cubic indium phosphide (F4̄3m), vanadium at the In position, neutral, 2 unpaired electrons by PBEsol (partly with r2SCAN force constants) + T-matrix and Boltzmann transport (remark: the same calculation in r2SCAN missed its lab check; leaves out scattering by the defect's spin or reorientation) => lattice thermal conductivity (LTC) with 1 × 10^17 defects/cm^3 at room temperature 51.1 W m⁻¹ K⁻¹, phonon heat conductivity for 1 × 10¹⁸ defects per cubic centimetre at room temperature 50.4 W m⁻¹ K⁻¹, κ_lat(300 K) at a defect concentration of 1×10¹⁹ cm⁻³ 45.1 W m⁻¹ K⁻¹, κ_L at room temperature with 1 × 10²⁰ defects/cm³ 27.0 W m⁻¹ K⁻¹, lattice thermal conductivity at room temperature for a defect concentration of 1 × 10²¹ cm⁻³ 11.7 W m⁻¹ K⁻¹
c-silicon, Ir substitutional, charge +1, no free-carrier scattering, 1e20 defects/cm³ by HSE06 (partly with r2SCAN force constants) + T-matrix and Boltzmann transport (remark: the same calculation in r2SCAN missed its lab check on dopants that give free carriers; from a small supercell, whose images affect the defect strongly) => phonon thermal conductivity at room temperature with the defect's mass mismatch but unchanged force constants 61.9 W m⁻¹ K⁻¹, LTC at room temperature with the defect modelled solely by changes in interatomic force constants 138 W m⁻¹ K⁻¹
beta-silicon carbide, Mn at the C position, charge +1, 2 unpaired electrons, Mn relaxed off the site, like an interstitial beside a vacancy, no free-carrier scattering, 1e20 defects/cm³ by r2SCAN + T-matrix and Boltzmann transport (remark: this method missed its lab check on dopants that give free carriers; the defect's scattering is probably a little low; leaves out scattering by the defect's spin or reorientation; may not be converged in the phonon mesh) => lattice thermal conductivity at room temperature with a boundary scattering length of 20 nm 26.3 W m⁻¹ K⁻¹, lattice thermal conductivity at room temperature with a boundary scattering length of 100 nm 50.6 W m⁻¹ K⁻¹, lattice thermal conductivity at room temperature with a boundary scattering length of 1000 nm 80.8 W m⁻¹ K⁻¹
zinc-blende gallium arsenide, vanadium at the Ga position, neutral, 2 unpaired electrons by PBEsol (partly with r2SCAN force constants) + T-matrix and Boltzmann transport (remark: the same calculation in r2SCAN missed its lab check; leaves out scattering by the defect's spin or reorientation; from a small supercell, whose images affect the defect strongly) => lattice thermal conductivity (LTC) with 1 × 10^17 defects/cm^3 at room temperature 35.9 W m⁻¹ K⁻¹, phonon heat conductivity for 1 × 10¹⁸ defects per cubic centimetre at room temperature 35.8 W m⁻¹ K⁻¹, κ_lat(300 K) at a defect concentration of 1×10¹⁹ cm⁻³ 34.5 W m⁻¹ K⁻¹, κ_L at room temperature with 1 × 10²⁰ defects/cm³ 27.3 W m⁻¹ K⁻¹, lattice thermal conductivity at room temperature for a defect concentration of 1 × 10²¹ cm⁻³ 14.3 W m⁻¹ K⁻¹
beta-silicon nitride, Al in an interstitial position, charge +3, no free-carrier scattering, 1e20 defects/cm³, averaged over directions by HSE06 (partly with r2SCAN force constants) + T-matrix and Boltzmann transport (remark: the same calculation in r2SCAN missed its lab check on dopants that give free carriers; the defect's scattering is probably a little low; this method makes the pure crystal's conductivity far too high) => lattice thermal conductivity at room temperature with a boundary scattering length of 20 nm 20.2 W m⁻¹ K⁻¹, lattice thermal conductivity at room temperature with a boundary scattering length of 100 nm 42.7 W m⁻¹ K⁻¹, lattice thermal conductivity at room temperature with a boundary scattering length of 1000 nm 76.1 W m⁻¹ K⁻¹
beta-gallium(III) oxide, Ca at the Ga position, octahedral Ga site, charge -1, no free-carrier scattering, 1e20 defects/cm³, averaged over directions by HSE06 (partly with r2SCAN force constants) + T-matrix and Boltzmann transport (remark: the same calculation in r2SCAN missed its lab check on dopants that give free carriers; the defect's scattering is probably a little low) => LTC at room temperature with the defect modelled solely by changes in interatomic force constants 14.5 W m⁻¹ K⁻¹
hexagonal gallium nitride, Hf at the Ga position, charge +1, no free-carrier scattering, 1e20 defects/cm³, averaged over directions by r2SCAN + T-matrix and Boltzmann transport (remark: this method missed its lab check on dopants that give free carriers; the defect's scattering is probably a little low) => lattice thermal conductivity at room temperature with a boundary scattering length of 20 nm 16.8 W m⁻¹ K⁻¹, lattice thermal conductivity at room temperature with a boundary scattering length of 100 nm 36.7 W m⁻¹ K⁻¹, lattice thermal conductivity at room temperature with a boundary scattering length of 1000 nm 63.7 W m⁻¹ K⁻¹
zinc-blende AlAs (F-43m), Li on Al's site, charge -2, no free-carrier scattering by PBEsol (partly with r2SCAN force constants) + T-matrix and Boltzmann transport (remark: the same calculation in r2SCAN missed its lab check on dopants that give free carriers; the defect's scattering is probably a little low; the change in the bonds probably reaches beyond the atoms calculated) => lattice thermal conductivity (LTC) with 1 × 10^17 defects/cm^3 at room temperature 70.4 W m⁻¹ K⁻¹, phonon heat conductivity for 1 × 10¹⁸ defects per cubic centimetre at room temperature 69.0 W m⁻¹ K⁻¹, κ_lat(300 K) at a defect concentration of 1×10¹⁹ cm⁻³ 58.9 W m⁻¹ K⁻¹, κ_L at room temperature with 1 × 10²⁰ defects/cm³ 31.2 W m⁻¹ K⁻¹, lattice thermal conductivity at room temperature for a defect concentration of 1 × 10²¹ cm⁻³ 11.5 W m⁻¹ K⁻¹